Simulation summary

the gas-phase reaction PdCp2 + H2O → PdCp(OH) + CpH was studied in transition-state theory on CCSD(T)//PBE0-D3(BJ) (remark: not checked against measurements; the saddle lies below the separated products; a ground state's spin is unsure; the barrier from the reactants' complex may be much higher), where its decadic logarithm of the rate per molecule (s⁻¹) at T = 200 °C with 100 Pa of the co-reactant equals -11.2, its decadic logarithm of the rate per molecule (s⁻¹) at T = 300 °C with 100 Pa of the co-reactant equals -8.7 and its decadic logarithm of the rate per molecule (s⁻¹) at T = 400 °C with 100 Pa of the co-reactant equals -7.0.
the gas-phase reaction SiH3(NMe2) + H2O → SiH2(NMe2)(OH) + H2 was studied in transition-state theory on ωB97M-V//PBE0-D3(BJ) (remark: not checked against measurements; the barrier from the reactants' complex may be much higher), where its decadic logarithm of the rate per molecule (s⁻¹) at T = 200 °C with 100 Pa of the co-reactant equals -12.1, its decadic logarithm of the rate per molecule (s⁻¹) at T = 300 °C with 100 Pa of the co-reactant equals -9.7 and its decadic logarithm of the rate per molecule (s⁻¹) at T = 400 °C with 100 Pa of the co-reactant equals -7.9.
the gas-phase reaction AlHMe2 + NH3 → AlMe2(NH2) + H2 was studied in transition-state theory on ωB97M-V//PBE0-D3(BJ) (remark: not checked against measurements; the barrier from the reactants' complex may be much higher), where its decadic logarithm of the rate per molecule (s⁻¹) at T = 200 °C with 100 Pa of the co-reactant equals 1.6, its decadic logarithm of the rate per molecule (s⁻¹) at T = 300 °C with 100 Pa of the co-reactant equals 1.8 and its decadic logarithm of the rate per molecule (s⁻¹) at T = 400 °C with 100 Pa of the co-reactant equals 2.0.
Within transition-state theory on CCSD(T)//PBE0-D3(BJ), the gas-phase reaction Pt(MeCp)Me3 + NH3 → PtMe3(NH2) + MeCpH (remark: not checked against measurements; the saddle lies below the separated products; the barrier from the reactants' complex may be much higher) is found to have a decadic logarithm of the rate per molecule (s⁻¹) at T = 200 °C with 100 Pa of the co-reactant of -11.7, a decadic logarithm of the rate per molecule (s⁻¹) at T = 300 °C with 100 Pa of the co-reactant of -9.3 and a decadic logarithm of the rate per molecule (s⁻¹) at T = 400 °C with 100 Pa of the co-reactant of -7.6.
Within transition-state theory on ωB97M-V//PBE0-D3(BJ), the gas-phase reaction TiEt4 + H2S → TiEt3(SH) + C2H6 (remark: not checked against measurements; the barrier from the reactants' complex may be much higher) is found to have a decadic logarithm of the rate per molecule (s⁻¹) at T = 200 °C with 100 Pa of the co-reactant of -3.1, a decadic logarithm of the rate per molecule (s⁻¹) at T = 300 °C with 100 Pa of the co-reactant of -2.3 and a decadic logarithm of the rate per molecule (s⁻¹) at T = 400 °C with 100 Pa of the co-reactant of -1.8.
the gas-phase reaction Rh(OAc)3 + H2 → RhH(OAc)2 + AcOH was studied in transition-state theory on ωB97M(2)//PBE0-D3(BJ) (remark: not checked against measurements; oxidative addition wasn't searched), where its decadic logarithm of the rate per molecule (s⁻¹) at T = 200 °C with 100 Pa of the co-reactant equals -3.8, its decadic logarithm of the rate per molecule (s⁻¹) at T = 300 °C with 100 Pa of the co-reactant equals -2.3 and its decadic logarithm of the rate per molecule (s⁻¹) at T = 400 °C with 100 Pa of the co-reactant equals -1.3.
the gas-phase reaction SiMe2(NMe2)2 + H2O → SiMe2(NMe2)(OH) + HNMe2 was studied in transition-state theory on r²SCAN-D4//PBE0-D3(BJ) (remark: not checked against measurements; the barrier from the reactants' complex may be much higher), where its decadic logarithm of the rate per molecule (s⁻¹) at T = 200 °C with 100 Pa of the co-reactant equals -6.8, its decadic logarithm of the rate per molecule (s⁻¹) at T = 300 °C with 100 Pa of the co-reactant equals -5.2 and its decadic logarithm of the rate per molecule (s⁻¹) at T = 400 °C with 100 Pa of the co-reactant equals -4.1.
the gas-phase reaction Y(iPr-fmd)3 + NH3 → Y(NH2)(iPr-fmd)2 + HiPr-fmd (iPr-fmd: N,N'-diisopropylformamidinato) was studied in transition-state theory on PBE0-D3(BJ) (remark: not checked against measurements; the saddle lies below the separated products; the barrier from the reactants' complex may be much higher), where its decadic logarithm of the rate per molecule (s⁻¹) at T = 200 °C with 100 Pa of the co-reactant equals -1.6, its decadic logarithm of the rate per molecule (s⁻¹) at T = 300 °C with 100 Pa of the co-reactant equals 0.8 and its decadic logarithm of the rate per molecule (s⁻¹) at T = 400 °C with 100 Pa of the co-reactant equals 2.5.
Within transition-state theory on ωB97M-V//PBE0-D3(BJ), the gas-phase reaction Si2Cl6 + H2O → Si(SiCl3)Cl2(OH) + HCl (remark: not checked against measurements; the barrier from the reactants' complex may be much higher) is found to have a decadic logarithm of the rate per molecule (s⁻¹) at T = 200 °C with 100 Pa of the co-reactant of -4.4, a decadic logarithm of the rate per molecule (s⁻¹) at T = 300 °C with 100 Pa of the co-reactant of -3.2 and a decadic logarithm of the rate per molecule (s⁻¹) at T = 400 °C with 100 Pa of the co-reactant of -2.3.
Within transition-state theory on ωB97M-V//PBE0-D3(BJ), the gas-phase reaction SiMe4 + H2S → SiMe3(SH) + CH4 (remark: not checked against measurements; the barrier from the reactants' complex may be much higher) is found to have a decadic logarithm of the rate per molecule (s⁻¹) at T = 200 °C with 100 Pa of the co-reactant of -21.1, a decadic logarithm of the rate per molecule (s⁻¹) at T = 300 °C with 100 Pa of the co-reactant of -16.9 and a decadic logarithm of the rate per molecule (s⁻¹) at T = 400 °C with 100 Pa of the co-reactant of -13.9.
Within transition-state theory on r²SCAN-D4//PBE0-D3(BJ), the gas-phase reaction ZrCp2Me2 + HF → ZrCpMe2F + CpH (remark: not checked against measurements; the barrier from the reactants' complex may be much higher) is found to have a decadic logarithm of the rate per molecule (s⁻¹) at T = 200 °C with 100 Pa of the co-reactant of -1.8, a decadic logarithm of the rate per molecule (s⁻¹) at T = 300 °C with 100 Pa of the co-reactant of -0.9 and a decadic logarithm of the rate per molecule (s⁻¹) at T = 400 °C with 100 Pa of the co-reactant of -0.3.
Within transition-state theory on r²SCAN-D4//PBE0-D3(BJ), the gas-phase reaction Te(iPr)2 + NH3 → Te(iPr)(NH2) + C3H8 (remark: not checked against measurements; the barrier from the reactants' complex may be much higher) is found to have a decadic logarithm of the rate per molecule (s⁻¹) at T = 200 °C with 100 Pa of the co-reactant of -22.1, a decadic logarithm of the rate per molecule (s⁻¹) at T = 300 °C with 100 Pa of the co-reactant of -17.7 and a decadic logarithm of the rate per molecule (s⁻¹) at T = 400 °C with 100 Pa of the co-reactant of -14.7.
Within transition-state theory on ωB97M(2)//PBE0-D3(BJ), the gas-phase reaction Ir(allyl)(chd) + NH3 → Ir(NH2)(chd) + propene (chd: 1,3-cyclohexadiene) (remark: not checked against measurements; the barrier from the reactants' complex may be much higher) is found to have a decadic logarithm of the rate per molecule (s⁻¹) at T = 200 °C with 100 Pa of the co-reactant of -5.9, a decadic logarithm of the rate per molecule (s⁻¹) at T = 300 °C with 100 Pa of the co-reactant of -4.5 and a decadic logarithm of the rate per molecule (s⁻¹) at T = 400 °C with 100 Pa of the co-reactant of -3.5.
the gas-phase reaction MoCp2H2 + NH3 → MoCpH2(NH2) + CpH was studied in transition-state theory on r²SCAN-D4//PBE0-D3(BJ) (remark: not checked against measurements; the saddle lies below the separated products; a ground state's spin is unsure; the barrier from the reactants' complex may be much higher), where its decadic logarithm of the rate per molecule (s⁻¹) at T = 200 °C with 100 Pa of the co-reactant equals -17.0, its decadic logarithm of the rate per molecule (s⁻¹) at T = 300 °C with 100 Pa of the co-reactant equals -13.6 and its decadic logarithm of the rate per molecule (s⁻¹) at T = 400 °C with 100 Pa of the co-reactant equals -11.2.
Within transition-state theory on PBE0-D3(BJ), the gas-phase reaction SiMe3(OEt) + HF → SiMe3F + EtOH (remark: not checked against measurements; the barrier from the reactants' complex may be much higher) is found to have a decadic logarithm of the rate per molecule (s⁻¹) at T = 200 °C with 100 Pa of the co-reactant of -5.3, a decadic logarithm of the rate per molecule (s⁻¹) at T = 300 °C with 100 Pa of the co-reactant of -4.0 and a decadic logarithm of the rate per molecule (s⁻¹) at T = 400 °C with 100 Pa of the co-reactant of -3.1.
the gas-phase reaction Rh(allyl)(chd) + H2 → RhH(chd) + propene (chd: 1,3-cyclohexadiene) was studied in transition-state theory on ωB97M-V//PBE0-D3(BJ) (remark: not checked against measurements; a lower saddle may have been missed; oxidative addition wasn't searched), where its decadic logarithm of the rate per molecule (s⁻¹) at T = 200 °C with 100 Pa of the co-reactant equals -15.7, its decadic logarithm of the rate per molecule (s⁻¹) at T = 300 °C with 100 Pa of the co-reactant equals -12.3 and its decadic logarithm of the rate per molecule (s⁻¹) at T = 400 °C with 100 Pa of the co-reactant equals -9.8.
Within transition-state theory on r²SCAN-D4//PBE0-D3(BJ), the gas-phase reaction B(NEt2)3 + HF → BF(NEt2)2 + HNEt2 (remark: not checked against measurements; the barrier from the reactants' complex may be much higher) is found to have a decadic logarithm of the rate per molecule (s⁻¹) at T = 200 °C with 100 Pa of the co-reactant of -0.7, a decadic logarithm of the rate per molecule (s⁻¹) at T = 300 °C with 100 Pa of the co-reactant of 0.0 and a decadic logarithm of the rate per molecule (s⁻¹) at T = 400 °C with 100 Pa of the co-reactant of 0.5.
Within transition-state theory on CCSD(T)//PBE0-D3(BJ), the gas-phase reaction ZrCp(NMe2)3 + H2O → Zr(NMe2)3(OH) + CpH (remark: not checked against measurements; the barrier from the reactants' complex may be much higher) is found to have a decadic logarithm of the rate per molecule (s⁻¹) at T = 200 °C with 100 Pa of the co-reactant of -7.1, a decadic logarithm of the rate per molecule (s⁻¹) at T = 300 °C with 100 Pa of the co-reactant of -5.4 and a decadic logarithm of the rate per molecule (s⁻¹) at T = 400 °C with 100 Pa of the co-reactant of -4.3.
Within transition-state theory on ωB97M(2)//PBE0-D3(BJ), the gas-phase reaction ReO3Me + H2O → ReO3(OH) + CH4 (remark: not checked against measurements; the barrier from the reactants' complex may be much higher) is found to have a decadic logarithm of the rate per molecule (s⁻¹) at T = 200 °C with 100 Pa of the co-reactant of -13.8, a decadic logarithm of the rate per molecule (s⁻¹) at T = 300 °C with 100 Pa of the co-reactant of -10.9 and a decadic logarithm of the rate per molecule (s⁻¹) at T = 400 °C with 100 Pa of the co-reactant of -8.9.
Within transition-state theory on PBE0-D3(BJ), the gas-phase reaction Te(OEt)2 + H2O → Te(OH)(OEt) + EtOH (remark: not checked against measurements; the barrier from the reactants' complex may be much higher) is found to have a decadic logarithm of the rate per molecule (s⁻¹) at T = 200 °C with 100 Pa of the co-reactant of -3.3, a decadic logarithm of the rate per molecule (s⁻¹) at T = 300 °C with 100 Pa of the co-reactant of -2.3 and a decadic logarithm of the rate per molecule (s⁻¹) at T = 400 °C with 100 Pa of the co-reactant of -1.6.
the gas-phase reaction CoBr2 + H2 → CoHBr + HBr was studied in transition-state theory on CCSD(T)//PBE0-D3(BJ) (remark: not checked against measurements; the saddle lies below the separated products; the program warned about an electronic state; oxidative addition wasn't searched), where its decadic logarithm of the rate per molecule (s⁻¹) at T = 200 °C with 100 Pa of the co-reactant equals -9.6, its decadic logarithm of the rate per molecule (s⁻¹) at T = 300 °C with 100 Pa of the co-reactant equals -6.9 and its decadic logarithm of the rate per molecule (s⁻¹) at T = 400 °C with 100 Pa of the co-reactant equals -5.0.
Within transition-state theory on PBE0-D3(BJ), the gas-phase reaction La(iPr-fmd)3 + H2O → La(OH)(iPr-fmd)2 + HiPr-fmd (iPr-fmd: N,N'-diisopropylformamidinato) (remark: not checked against measurements; the saddle lies below the separated products; the reactants first form a complex; the barrier from the reactants' complex may be much higher) is found to have a decadic logarithm of the rate per molecule (s⁻¹) at T = 400 °C with 100 Pa of the co-reactant of 6.4.
the gas-phase reaction WEt6 + NH3 → WEt5(NH2) + C2H6 was studied in transition-state theory on r²SCAN-D4//PBE0-D3(BJ) (remark: not checked against measurements; the barrier from the reactants' complex may be much higher), where its decadic logarithm of the rate per molecule (s⁻¹) at T = 200 °C with 100 Pa of the co-reactant equals -4.6, its decadic logarithm of the rate per molecule (s⁻¹) at T = 300 °C with 100 Pa of the co-reactant equals -3.4 and its decadic logarithm of the rate per molecule (s⁻¹) at T = 400 °C with 100 Pa of the co-reactant equals -2.5.
Within transition-state theory on ωB97M-V//PBE0-D3(BJ), the gas-phase reaction SiH2Br2 + H2O → SiHBr2(OH) + H2 (remark: not checked against measurements; the barrier from the reactants' complex may be much higher) is found to have a decadic logarithm of the rate per molecule (s⁻¹) at T = 200 °C with 100 Pa of the co-reactant of -12.2, a decadic logarithm of the rate per molecule (s⁻¹) at T = 300 °C with 100 Pa of the co-reactant of -9.6 and a decadic logarithm of the rate per molecule (s⁻¹) at T = 400 °C with 100 Pa of the co-reactant of -7.8.
the gas-phase reaction Ru(EtCp)Me(CO)2 + NH3 → Ru(EtCp)(NH2)(CO)2 + CH4 was studied in transition-state theory on PBE0-D3(BJ) (remark: not checked against measurements; the barrier from the reactants' complex may be much higher), where its decadic logarithm of the rate per molecule (s⁻¹) at T = 200 °C with 100 Pa of the co-reactant equals -21.8, its decadic logarithm of the rate per molecule (s⁻¹) at T = 300 °C with 100 Pa of the co-reactant equals -17.5 and its decadic logarithm of the rate per molecule (s⁻¹) at T = 400 °C with 100 Pa of the co-reactant equals -14.5.
the gas-phase reaction Ru(EtCp)(dmpd) + HF → Ru(dmpd)F + EtCpH (dmpd: 2,4-dimethylpentadienyl) was studied in transition-state theory on ωB97M-V//PBE0-D3(BJ) (remark: not checked against measurements; the saddle lies below the separated products; the barrier from the reactants' complex may be much higher), where its decadic logarithm of the rate per molecule (s⁻¹) at T = 200 °C with 100 Pa of the co-reactant equals -13.3, its decadic logarithm of the rate per molecule (s⁻¹) at T = 300 °C with 100 Pa of the co-reactant equals -10.1 and its decadic logarithm of the rate per molecule (s⁻¹) at T = 400 °C with 100 Pa of the co-reactant equals -8.2.
the gas-phase reaction Si3H8 + HF → SiH(SiH3)2F + H2 was studied in transition-state theory on r²SCAN-D4//PBE0-D3(BJ) (remark: not checked against measurements; the barrier from the reactants' complex may be much higher), where its decadic logarithm of the rate per molecule (s⁻¹) at T = 200 °C with 100 Pa of the co-reactant equals -9.7, its decadic logarithm of the rate per molecule (s⁻¹) at T = 300 °C with 100 Pa of the co-reactant equals -7.5 and its decadic logarithm of the rate per molecule (s⁻¹) at T = 400 °C with 100 Pa of the co-reactant equals -5.9.
the gas-phase reaction Mg(EtCp)2 + HF → Mg(EtCp)F + EtCpH was studied in transition-state theory on ωB97M-V//PBE0-D3(BJ) (remark: not checked against measurements; the saddle lies below the separated products; the reactants first form a complex; the barrier from the reactants' complex may be much higher), where its decadic logarithm of the rate per molecule (s⁻¹) at T = 200 °C with 100 Pa of the co-reactant equals 6.0, its decadic logarithm of the rate per molecule (s⁻¹) at T = 300 °C with 100 Pa of the co-reactant equals 5.5 and its decadic logarithm of the rate per molecule (s⁻¹) at T = 400 °C with 100 Pa of the co-reactant equals 5.1.
the gas-phase reaction Se(OMe)2 + NH3 → Se(NH2)(OMe) + MeOH was studied in transition-state theory on ωB97M(2)//PBE0-D3(BJ) (remark: not checked against measurements; the barrier from the reactants' complex may be much higher), where its decadic logarithm of the rate per molecule (s⁻¹) at T = 200 °C with 100 Pa of the co-reactant equals -13.4, its decadic logarithm of the rate per molecule (s⁻¹) at T = 300 °C with 100 Pa of the co-reactant equals -10.6 and its decadic logarithm of the rate per molecule (s⁻¹) at T = 400 °C with 100 Pa of the co-reactant equals -8.7.
Within transition-state theory on ωB97M-V//PBE0-D3(BJ), the gas-phase reaction HfCp(NMe2)3 + HF → HfCpF(NMe2)2 + HNMe2 (remark: not checked against measurements; the reactants first form a complex; the barrier from the reactants' complex may be much higher) is found to have a decadic logarithm of the rate per molecule (s⁻¹) at T = 300 °C with 100 Pa of the co-reactant of 6.2 and a decadic logarithm of the rate per molecule (s⁻¹) at T = 400 °C with 100 Pa of the co-reactant of 5.5.
the gas-phase reaction Mo(thd)3 + H2 → MoH(thd)2 + Hthd (thd: 2,2,6,6-tetramethyl-3,5-heptanedionato) was studied in transition-state theory on PBE0-D3(BJ) (remark: not checked against measurements; the saddle lies below the separated products; oxidative addition wasn't searched), where its decadic logarithm of the rate per molecule (s⁻¹) at T = 200 °C with 100 Pa of the co-reactant equals -10.0, its decadic logarithm of the rate per molecule (s⁻¹) at T = 300 °C with 100 Pa of the co-reactant equals -7.6 and its decadic logarithm of the rate per molecule (s⁻¹) at T = 400 °C with 100 Pa of the co-reactant equals -5.9.
the gas-phase reaction Co(acac)3 + H2O → Co(OH)(acac)2 + Hacac (acac: acetylacetonato) was studied in transition-state theory on ωB97M-V (remark: not checked against measurements; the saddle lies below the separated products; a ground state's spin is unsure; the products need a change of spin; the barrier from the reactants' complex may be much higher), where its decadic logarithm of the rate per molecule (s⁻¹) at T = 200 °C with 100 Pa of the co-reactant equals -9.6, its decadic logarithm of the rate per molecule (s⁻¹) at T = 300 °C with 100 Pa of the co-reactant equals -7.4 and its decadic logarithm of the rate per molecule (s⁻¹) at T = 400 °C with 100 Pa of the co-reactant equals -5.9.